Calculated properties

We ran HSE06-D3(BJ)//r2SCAN+rVV10 with a ωB97M-V cluster correction on the etch step (*Ge)2GeF2 + F(g) → (*Ge)GeF3 + *Ge• (F• breaking the Ge-Ge back bond; once the site has reacted with 1 F2) on (2×1) Ge(100) with F on every dimer atom, one each (A = 1.28 nm² per surface cell) (remark: not checked against measurements; its electronic state is in doubt) and found that its reaction energy referenced to the separated reactants is -2.97 eV.
When Ti on Si's site near the interface of SiO2 on the polar faces of 4H-SiC (1.3 Å into the 4H-SiC from interface 2, the C face, (000-1), of 4H-SiC against SiO2, at a site bonded to 4 C) is calculated with HSE06 (remark: one site in one model; one charge is only metastable; includes a wider rearrangement of the stack), the (+2/+1) charge transition level above the VBM of 4H-SiC is -1.08 eV, the thermodynamic charge-transition level ε(+2/+1) below the conduction-band minimum of 4H-SiC is 4.21 eV, the +2/+1 trap level above the valence band edge of amorphous SiO2 is 1.29 eV and the thermodynamic transition level (+2/+1), energy below the conduction band minimum of amorphous SiO2 is 6.18 eV.
We ran r²SCAN on interstitial Li in rhombohedral BaTiO3 (R3m) (remark: a lower state may be missing) and found that its number of unpaired electrons (q = +1) is 0.0 and its number of unpaired electrons (q = 0) is 1.
When the gas-phase ligand-exchange reaction NbBr5 + SiCl4 → NbBr4Cl + SiBrCl3 is calculated with r2SCAN-D4//ωB97X-D3(BJ) (remark: not checked against measurements), the enthalpic barrier at 298 K from infinitely separated reactants along the singlet reaction path is 98.9 kJ/mol.
When the reaction Ni(dmap)2* → Ni(CH3N(CH3)CH2C(CH3)O)(dmap)* + H* on Al-terminated NiAl(100) (dmap: 1-dimethylamino-2-propoxide) is calculated with harmonic transition-state theory on optB88-vdW//rev-vdW-DF2 (remark: the same calculation in rev-vdW-DF2 missed its lab check on barriers; the barrier may be too low, as DFT didn't follow the whole path), the reactive sticking coefficient at 300 °C (log10) is 0.0.
We ran r2SCAN+rVV10 on the reaction Ge-Se + HCl → Ge-Cl + H-Se of one molecule with one Ge-Se bond in GeSe glass (one representative reaction site, 2.43 Å bond, target Ge linked to 2 Se and 1 Ge, leaving-group Se linked to 2 Ge at 104° to that bond) (remark: this method missed its lab check on reaction energies; a learned potential made the glass; the attacked bond doesn't fully break) and found that its ΔG of reaction at 25 °C, 1 bar per gas is 1.05 eV, its ΔG of reaction at 400 °C, 1 bar per gas is 1.59 eV and its ΔG of reaction at 900 °C, 1 bar per gas is 2.27 eV.
We ran LDA on BaTiO3 (perovskite, 8 f.u. cell, 1 Zn in place of Ba) (fully relaxed, space group P4mm, pseudocubic a ≤ b ≤ c, single-domain response at constant strain, 0 K) (remark: the same calculation in r2SCAN+rVV10 missed its lab check; the cell is polar, so this may be a frozen ferroelectric's response) and found that its isotropic average of the static dielectric tensor is 108, its static dielectric constant along a is 151, its static permittivity ε_b is 151 and its total (ionic + electronic) dielectric constant in the c direction is 22.5.
We ran r2SCAN+rVV10 on an Al atom (in C4H10AlO; bonded to O and C, and to 2 N and 2 Ti of the surface) of the adsorbed product of the step AlMe2(OiPr) → AlMe(OiPr)* + Me* on clean TiN(100) (adsorbed at an areal density of 0.86/nm²) (remark: the program warned about the relaxation's electronic state; the product may have lower forms) and found that its internuclear distance of the aluminum-oxygen bond is 1.73 angstrom, its internuclear distance of the aluminum-carbon bond is 1.95 angstrom, its shortest Al(adsorbate)–N(surface) bond length is 1.99 angstrom, its longest Al–N bond length to the surface is 2.06 angstrom, its shortest Al(adsorbate)–Ti(surface) bond length is 2.51 angstrom and its longest Al–Ti bond length to the surface is 2.52 angstrom.
We ran r2SCAN ΔSCF on HSE06 geometries on an In atom (bonded to 5 O at 2.07 to 2.18 Å; 2.6 Å from the defect's centre; 2.4 Å into the amorphous In2O3 from the interface) at an O vacancy (charge +2; at the interface) in a stack of amorphous HfO2 on amorphous In2O3 (remark: atoms' shifts narrowly missed their lab check; one small model of the interface; includes a wider rearrangement of the stack) and found that its defect-induced shift in the In 3d binding energy of the same atom is 0.40 eV.
When the recoil ejection of O from the surface of fluorinated bixbyite In2O3(111), 3.4 bridge-bonded F per nm² (O held by 3 O-In bonds to the surface, 0.63 Å below the outermost atom, knocked at 50° to the outward normal with a random open azimuth, 7.463 eV recoil, single trajectory, 1.78 nm² slab cell, 0 K) is calculated with r2SCAN molecular dynamics, the increase in potential energy at t = 9.05 fs is 2.20 eV, the increase in potential energy at t = 17.58 fs is 3.50 eV, the increase in potential energy at t = 26.25 fs is 4.48 eV, the increase in potential energy at t = 38.73 fs is 5.44 eV, the increase in potential energy at t = 54.97 fs is 5.96 eV and the increase in potential energy at t = 84.12 fs is 6.14 eV.
When an antiparallel heterostructure with SnS2 as the upper layer and GaS as the lower layer, going from AbbA BaC to AbbA CbA stacking by sliding (registry given bottom first, anions in caps, strained to a shared lattice constant a) is calculated with rev-vdW-DF2 (remark: not checked against measurements), the peak interlayer shear stress (out of AbbA CbA stacking) is 344 MPa.
We ran PBE0-D3(BJ)/SMD//B3LYP-D4 on the aqueous hydrolysis of the silicon model compound SiH(SiH3)2-SiH3 at the Si-Si bond (microsolvated by 4 additional waters, in pure water, direct adduct-free channel) (remark: this method missed its lab check) and found that its effective activation Gibbs energy at 25 °C (maximum rise above the lowest preceding minimum, reactants included) is 142.8 kJ/mol and its log10(k_Eyring/s⁻¹) per bond at 25 °C in pure water is -12.2.
When the complex formed by a Ga atom occupying a Si lattice site and a Mg atom occupying a Si lattice site in 4H-silicon carbide (P63mc, no. 186) (4H polytype, charge -1, spin 1, on the hexagonal site of Si and the quasi-cubic site of Si, about C1 symmetry, nucleus: C with 3 Si at 1.82 to 1.84 Å and 1 Mg at 2.10 Å, 3.33 Å from the atom with the most spin) is calculated with HSE06 (remark: the ground state is unsure), the A_iso(¹³C) is 8.28 MHz, the anisotropic ¹³C HFC A_aniso (A∥ = A_iso + 2A_aniso) is 4.29 MHz, the net unpaired spin inside the atomic Voronoi polyhedron is 0.091 electrons, the s-orbital spin population in the atom's PAW sphere is 0.004 electrons and the PAW-sphere p spin population of the atom is 0.051 electrons.
We ran a mean-field microkinetic model on r2SCAN+rVV10//rev-vdW-DF2 (worse than guessing on published processes) on thermal ALD of Ti5Si3 on Si/Ti-terminated Ti5Si3(0001) from Ti(CH3)2Cp2, then SiCl4, then H2 (doses: 10 Pa for 2 s then 100 Pa for 10 s then 100 Pa for 10 s, with 5 s purges) (remark: this model missed its lab check; the model has no sink for the precursor's carbon, so any that stays limits growth; some by-products' volatility is assumed; no growth of Ti5Si3, with solid TiCl3 favoured; that may be false, as this functional puts deposition too far uphill) and found that its net Si growth per cycle at 100 °C is 0.00 atoms/nm² and its net Ti growth per cycle at 100 °C is 0.00 atoms/nm².
We ran ωB97X-V on the reaction W(CH3)6(g) + SiH3N(CH3)2(g) → W(N(CH3)2)(CH3)5(g) + SiH3CH3(g) (ligand exchange) and found that its interatomic distance R(W-N) of the newly created bond in the first product is 1.93 angstrom, its BO_Mayer(W–N) of the new bond in product 1 is 1.26 and its Hirshfeld atomic charge of tungsten in product 1 is 0.62 e.
When the band of the O-H stretch of weakly hydrogen-bonded OH bonded to Si (one mode per cell) at the reacting site after the step O-H* + Mo(NMe2)4 → O-Mo(NMe2)3* + HNMe2 on alpha-cristobalite SiO2 (101) surface carrying 4.9 × 10¹⁴ single silanols/cm² (A_cell = 1.6 nm²) is calculated with r2SCAN+rVV10 (remark: the product may have lower forms), the ⟨d⟩ of the stretching bonds is 0.967 angstrom, the bond-projected interatomic force constant in Cartesian coordinates is 47.8 eV/Å² and the H···O hydrogen-bond length is 2.33 angstrom.